{"compound": "Nb7Ir6", "space_group": "R-3m, no. 166", "system": "(10-11) surface, film thickness 13.4 Å", "method": "DFT (r2SCAN)", "mean nearest-neighbour distance [Å]": 2.637, "extent of the slab's atomic coordinates along the surface normal [Å]": 12.79, "shortest interatomic distance d_min [Å]": 2.552}
{"compound": "SrPtCuGa2", "space_group": "P4/nmm, no. 129", "method": "DFT (PBEsol)", "density of electronic states g(E) within roughly 0.4 eV on either side of the Fermi level [states/eV per atom]": 0.465}
{"compound": "Ba2CrO3F", "space_group": "P4/nmm, no. 129", "method": "PET-OMat-S (machine-learned potential)", "wavenumber of the lowest-lying optical phonon at the Brillouin zone centre (negative if imaginary) [cm-1]": 30.93}
{"compound": "TaV3Ga2C2", "space_group": "P3m1, no. 156", "system": "iron atom occupying a vanadium lattice site (site 1 of 3), dopant: Fe, 8.33%", "method": "DFT (r2SCAN)", "unit cell dimension a [Å]": 2.982, "cell length c [Å]": 12.90, "⟨dNN⟩ (dopant site, 3-fold coordination) [Å]": 2.043, "per-atom volume change ΔV/V0 [%]": -0.158}
{"compound": "Y2Ir6Al3B", "space_group": "P-6m2, no. 187", "method": "DFT (r2SCAN)", "density of electronic states g(E) within roughly 0.4 eV on either side of the Fermi level [states/eV per atom]": 0.455}
{"compound": "CaWO4", "space_group": "P2/c", "system": "(010) surface, 17.3 Å film", "method": "HSE12+SOC", "calculated band gap [eV]": 5.70}
{"compound": "alpha-antimony tritelluride", "system": "silicon atom occupying a tellurium lattice site (3-fold site), dopant: Si, 8.33%", "method": "TM", "calculated gap between the highest occupied and lowest unoccupied levels [eV]": 0.000}
{"compound": "Ni2VPO7", "space_group": "Cm", "system": "neutral Ni vacancy, 33-atom cell, from the pure elements", "method": "DFT (r2SCAN)", "defect formation energy [eV]": 3.60}
{"compound": "BaPdAs", "space_group": "P-6m2", "system": "(11-20) surface, 4.3 Å film", "method": "DFT (PBEsol)", "E_surf [J/m^2]": 0.86}
{"compound": "Mg3Zn3Se5O", "space_group": "R32, no. 155", "method": "DFT (PBEsol)", "E_form [eV atom⁻¹]": -0.91}
{"compound": "NaLi3C2O6", "space_group": "P-3m1, no. 164", "method": "SevenNet-l3i5+D3(BJ) (machine-learned potential)", "largest normal-mode wavenumber at the simulation cell's Brillouin-zone center [cm-1]": 1451}
{"compound": "H2HgNCl", "space_group": "Pmma, no. 51", "system": "neutral hydrogen interstitial, 40-atom supercell, elemental reference states", "method": "r2SCAN+D3(BJ)", "remark": "doubtful: it includes the strain energy of another functional's geometry", "defect formation energy [eV]": 0.54}